Formula  Space group  System  Method  Remark  Result
orthorhombic CaGe2O5  Pbam, no. 55  Nb at the Ge position (6-fold site), on 1 of 8 sublattice sites  SCAN+rVV10  -  total magnetic moment per cell 1 Bohr magnetons; largest local magnetic moment (spin contribution) 0.728 Bohr magnetons
rhombohedral Na4LiI5  R-3m, no. 166  neutral vacant I site (site 3 of 3), 30-atom supercell  r²SCAN  -  total magnetic moment per cell 1 Bohr magnetons; largest local magnetic moment (spin contribution) 0.043 Bohr magnetons
tetragonal RbMg4Sb3  P4/mmm, no. 123  neutral vacant Sb site (4-fold site), 32-atom supercell  r²SCAN  doubtful  total magnetic moment per cell 1 Bohr magnetons
trigonal RuAgF6  P-31c, no. 163  Co at the Ru position, on 1 of 6 sublattice sites  r2SCAN+rVV10  -  total magnetic moment per cell 17 Bohr magnetons; largest local magnetic moment (spin contribution) 1.799 Bohr magnetons
LiScTl2F6  Fm-3m  neutral Tl vacancy, 40-atom cell  r²SCAN  doubtful  total magnetic moment per cell 0.408 Bohr magnetons; largest local magnetic moment (spin contribution) 0.071 Bohr magnetons
Ga3NP2  Imm2  neutral Ga vacancy (next to 1 N), 30-atom cell  LDA  doubtful: the moment doesn't fit the electron count, so bands are partly filled on this k-mesh  total magnetic moment per cell 0.788 Bohr magnetons; largest local magnetic moment (spin contribution) 0.215 Bohr magnetons
hexagonal YInO3 (yttrium indium oxide)  P6_3cm, no. 185  Mo at the In position, on 1 of 6 sublattice sites  TASK  -  total magnetic moment per cell 1 Bohr magnetons; largest local magnetic moment (spin contribution) 0.869 Bohr magnetons
cubic UO2 (uranium dioxide)  Fm-3m, no. 225  N at the O position, on 1 of 16 sublattice sites  PBEsol+U  -  total magnetic moment per cell 15 Bohr magnetons; largest local magnetic moment (spin contribution) 1.680 Bohr magnetons
monoclinic aluminum niobate  -  Ta at the Al position, on 1 of 6 sublattice sites  r²SCAN  -  total magnetic moment per cell 2 Bohr magnetons
In5Ga2As7  P1  neutral In-on-As antisite (site 4 of 7), 28-atom cell  TM  doubtful  total magnetic moment per cell 0.444 Bohr magnetons; largest local magnetic moment (spin contribution) 0.065 Bohr magnetons
HgBr2  P-3m1  neutral Cu interstitial, 27-atom cell  vdW-DF2  doubtful: the moment doesn't fit the electron count, so bands are partly filled on this k-mesh  total magnetic moment per cell 0.735 Bohr magnetons; largest local magnetic moment (spin contribution) 0.191 Bohr magnetons
monoclinic Rb2PtTe2  C2/m, no. 12  Bi at the Pt position, on 1 of 7 sublattice sites  optB88-vdW  -  total magnetic moment per cell 0.979 Bohr magnetons; largest local magnetic moment (spin contribution) 0.364 Bohr magnetons
Ca2OsInO6  P21/c  neutral Ca-on-In antisite, 40-atom cell  BEEF-vdW  not the ground state  total magnetic moment per cell 11 Bohr magnetons; largest local magnetic moment (spin contribution) 1.958 Bohr magnetons
trigonal In3GaSe2S2  P3m1, no. 156  Sn at the In position (site 4 of 6), on 1 of 18 sublattice sites  SCAN+rVV10  doubtful: the moment doesn't fit the electron count, so bands are partly filled on this k-mesh  total magnetic moment per cell 0.782 Bohr magnetons; largest local magnetic moment (spin contribution) 0.143 Bohr magnetons
U2Ir2Sn  P4/mbm  neutral Sn vacancy, 30-atom cell  HSE06  doubtful  total magnetic moment per cell 24.77 Bohr magnetons
CoMn2TiO6  R3  Cd substituting for Mn (site 1 of 2), 1 in 8  N12  -  total magnetic moment per cell 13 Bohr magnetons; largest local magnetic moment (spin contribution) 3.199 Bohr magnetons
trirutile-type nickel tantalate  -  Sc at the Ta position, on 1 of 8 sublattice sites  r2SCAN+rVV10  -  total magnetic moment per cell 6 Bohr magnetons; largest local magnetic moment (spin contribution) 1.667 Bohr magnetons
Ruddlesden-Popper Sr2TiO4  I4/mmm  Ag substituting for Ti, 1 in 5  r2SCAN+rVV10  -  total magnetic moment per cell 1 Bohr magnetons; largest local magnetic moment (spin contribution) 0.386 Bohr magnetons
CsFeCl4  Pnma  neutral Li interstitial, 24-atom cell  r²SCAN  -  total magnetic moment per cell 19 Bohr magnetons; largest local magnetic moment (spin contribution) 3.883 Bohr magnetons
trigonal SrBi2O6  P-31m, no. 162  Zn at the Bi position, on 1 of 6 sublattice sites  TASK  -  total magnetic moment per cell 2.998 Bohr magnetons; largest local magnetic moment (spin contribution) 0.408 Bohr magnetons
tetragonal Ga2SiS  I-42d, no. 122  Ge at the Ga position, on 1 of 20 sublattice sites  LDA  doubtful: the moment doesn't fit the electron count, so bands are partly filled on this k-mesh  total magnetic moment per cell 0.720 Bohr magnetons; largest local magnetic moment (spin contribution) 0.087 Bohr magnetons
tetragonal La2Cd2PSbO2  P4mm, no. 99  Sn at the Sb position, on 1 of 4 sublattice sites  SCAN+rVV10  doubtful  total magnetic moment per cell 0.333 Bohr magnetons; largest local magnetic moment (spin contribution) 0.065 Bohr magnetons
monoclinic Hf4S3Se4Te  Pm, no. 6  neutral vacant S site (site 2 of 3), 24-atom supercell  r2SCAN+D3(BJ)  doubtful: the moment doesn't fit the electron count, so bands are partly filled on this k-mesh  total magnetic moment per cell 1.58 Bohr magnetons; largest local magnetic moment (spin contribution) 0.194 Bohr magnetons
monoclinic In5Ga2P2As5  Cm, no. 8  Pb at the In position (site 1 of 5), on 1 of 20 sublattice sites  LDA  doubtful  total magnetic moment per cell 0.194 Bohr magnetons; largest local magnetic moment (spin contribution) 0.020 Bohr magnetons
Mo2RuAl5  P4/mmm  Fe substituting for Ru, 1 in 4  v2-sregTM  doubtful  total magnetic moment per cell 1.232 Bohr magnetons
orthorhombic In5GaP5Sb  Pmm2, no. 25  neutral vacant P site (site 4 of 5), 24-atom supercell  r2SCAN+D3(BJ)-ATM  doubtful  total magnetic moment per cell 0.481 Bohr magnetons; largest local magnetic moment (spin contribution) 0.052 Bohr magnetons
rhombohedral TiGaF6  R-3, no. 148  neutral Cu in an interstitial position, 32-atom supercell  HISS  -  total magnetic moment per cell 3 Bohr magnetons; largest local magnetic moment (spin contribution) 0.793 Bohr magnetons
rhombohedral CsZn2BO3Cl2  R32, no. 155  neutral vacant Cs site, 36-atom supercell  r²SCAN  -  total magnetic moment per cell 1 Bohr magnetons; largest local magnetic moment (spin contribution) 0.055 Bohr magnetons
VSe2 (vanadium diselenide)  -  neutral vanadium on the Se site in a sheet, 36-atom supercell  LDA  doubtful: the moment doesn't fit the electron count, so bands are partly filled on this k-mesh  total magnetic moment per cell 4.439 Bohr magnetons; largest local magnetic moment (spin contribution) 0.689 Bohr magnetons
orthorhombic magnesium germanium nitride  -  Ta at the Ge position, on 1 of 8 sublattice sites  GGA-PBEsol  -  total magnetic moment per cell 0.925 Bohr magnetons; largest local magnetic moment (spin contribution) 0.413 Bohr magnetons
tetragonal LaBiO2Te  I4mm, no. 107  neutral vacant La site, 25-atom supercell  DSH  -  total magnetic moment per cell 1 Bohr magnetons
rhombohedral YAuO2  R-3m, no. 166  neutral vacant Au site, 28-atom supercell  mTASK  -  total magnetic moment per cell 1 Bohr magnetons; largest local magnetic moment (spin contribution) 0.121 Bohr magnetons